First-principles data

According to r²SCAN-D4/SMD//B3LYP-D4 with 12 explicit outer waters, [MoO(OH)<sub>2</sub>(H<sub>2</sub>O)<sub>3</sub>]⁺ = [MoO(OH)<sub>3</sub>(H<sub>2</sub>O)] + H<sub>2</sub>O + H⁺ (aqueous) (remark: the same calculation in ωB97M-V/SMD missed its lab check; the method's mean absolute error on like measurements is 2.6 log units) has an acid dissociation constant (pKa) at 25 °C of 1.0. According to PBE0-D3(BJ)/SMD//B3LYP-D4 with no outer waters and a literature proton hydration energy, C<sub>5</sub>H<sub>6</sub>N⁺ = C<sub>5</sub>H<sub>5</sub>N + H⁺ in aqueous solution (ligand, in any protonation state: pyridine) (remark: the same calculation in ωB97M-V/SMD missed its lab check; the method's mean absolute error on like measurements is 3.8 log units) has an acid dissociation constant (pKa) at 25 °C of 5.8. At the r²SCAN-D4/SMD//B3LYP-D4 with 12 explicit outer waters level, [Ni(C<sub>3</sub>H<sub>4</sub>N<sub>2</sub>)(H<sub>2</sub>O)<sub>5</sub>]²⁺(aq) ⇌ [Ni(C<sub>3</sub>H<sub>4</sub>N<sub>2</sub>)(OH)(H<sub>2</sub>O)<sub>4</sub>]⁺(aq) + H⁺(aq) (ligand, in any protonation state: pyrazole) (remark: the same calculation in ωB97M-V/SMD missed its lab check; the method's mean absolute error on like measurements is 2.6 log units) shows an acid dissociation constant (pKa) at 25 °C of 6.0. According to ωB97M-V/C-PCM//B3LYP-D4 with no outer waters and a literature proton hydration energy, [Cu(C<sub>2</sub>HO<sub>4</sub>)(H<sub>2</sub>O)<sub>2</sub>] = [Cu(C<sub>2</sub>O<sub>4</sub>)(H<sub>2</sub>O)]⁻ + H<sub>2</sub>O + H⁺ in water (ligand, in any protonation state: oxalate) (remark: the same calculation in ωB97M-V/SMD missed its lab check) has an acid dissociation constant (pKa) at 25 °C of 4.1. According to r²SCAN-D4/SMD//B3LYP-D4 with 12 explicit outer waters, the acid dissociation [GaCl<sub>3</sub>(H<sub>2</sub>O)] ⇌ [GaCl<sub>3</sub>(OH)]⁻ + H⁺ in water (remark: the same calculation in ωB97M-V/SMD missed its lab check; the method's mean absolute error on like measurements is 2.6 log units) has an acid dissociation constant (pKa) at 25 °C of 1.2. According to ωB97M-V/C-PCM//B3LYP-D4 with no outer waters and a literature proton hydration energy, [Si(C<sub>3</sub>H<sub>2</sub>O<sub>4</sub>)(C<sub>3</sub>H<sub>3</sub>O<sub>4</sub>)(OH)(H<sub>2</sub>O)<sub>2</sub>] = [Si(C<sub>3</sub>H<sub>2</sub>O<sub>4</sub>)<sub>2</sub>(OH)(H<sub>2</sub>O)]⁻ + H<sub>2</sub>O + H⁺ in water (ligand, in any protonation state: malonate) (remark: the same calculation in ωB97M-V/SMD missed its lab check) has an acid dissociation constant (pKa) at 25 °C of -7.8. According to ωB97M-V/SMD//B3LYP-D4 with no outer waters and a literature proton hydration energy, the ionization of the monoanion [TeOF<sub>4</sub>(OH)]⁻ to the dianion [TeO<sub>2</sub>F<sub>4</sub>]²⁻ and H⁺ in aqueous media (remark: this method missed its lab check; the method's mean absolute error on like measurements is 4.1 log units) has an acid dissociation constant (pKa) at 25 °C of 6.1 and a standard reaction free energy ΔG° at 25 °C of 34.8 kJ/mol. At the PBE0-D3(BJ)/SMD//B3LYP-D4 with no outer waters and a literature proton hydration energy level, the acid dissociation [Si(C<sub>2</sub>O<sub>4</sub>)<sub>2</sub>(H<sub>2</sub>O)<sub>2</sub>] ⇌ [Si(C<sub>2</sub>O<sub>4</sub>)<sub>2</sub>(OH)(H<sub>2</sub>O)]⁻ + H⁺ in water (ligand, in any protonation state: oxalate) (remark: the same calculation in ωB97M-V/SMD missed its lab check; the method's mean absolute error on like measurements is 4.1 log units) shows an acid dissociation constant (pKa) at 25 °C of -8.2. According to DLPNO-CCSD(T)/CBS//B3LYP-D4 plus ωB97M-V/SMD solvation with no outer waters and a literature proton hydration energy, the solution equilibrium HNO<sub>2</sub> ⇄ NO<sub>2</sub>⁻ + H⁺ (solvent: water) (ligand, in any protonation state: nitrite) (remark: the same calculation in ωB97M-V/SMD missed its lab check; the method's mean absolute error on like measurements is 3.2 log units) has an acid dissociation constant (pKa) at 25 °C of 4.2. According to ωB97M-V/SMD//B3LYP-D4 with no outer waters and a literature proton hydration energy, the acid dissociation [AuCl(H<sub>2</sub>O)] ⇌ [AuCl(OH)]⁻ + H⁺ in water (remark: this method missed its lab check; the method's mean absolute error on like measurements is 4.1 log units) has an acid dissociation constant (pKa) at 25 °C of 5.5 and a standard reaction free energy ΔG° at 25 °C of 31.6 kJ/mol. According to ωB97M-V/C-PCM//B3LYP-D4 with no outer waters and a literature proton hydration energy, [Ru(C<sub>5</sub>H<sub>7</sub>O<sub>2</sub>)(H<sub>2</sub>O)<sub>4</sub>]²⁺(aq) ⇌ [Ru(C<sub>5</sub>H<sub>7</sub>O<sub>2</sub>)(OH)(H<sub>2</sub>O)<sub>3</sub>]⁺(aq) + H⁺(aq) (ligand, in any protonation state: acetylacetonate) (remark: the same calculation in ωB97M-V/SMD missed its lab check) has an acid dissociation constant (pKa) at 25 °C of -3.7. At the PBE0-D3(BJ)/SMD//B3LYP-D4 with no outer waters and a literature proton hydration energy level, [CeF(H2O)7]²⁺ = [CeF(OH)(H2O)5]⁺ + H2O + H⁺ (aqueous) (remark: the same calculation in ωB97M-V/SMD missed its lab check; the method's mean absolute error on like measurements is 4.1 log units) shows an acid dissociation constant (pKa) at 25 °C of 12.3.